compound  space group  theory  remark  density of electronic states g(E) within roughly 0.2 eV on either side of the Fermi level [states/eV per atom]
ordered Mo0.5W0.5Si2  Cmmm  PBEsol  doubtful  0.085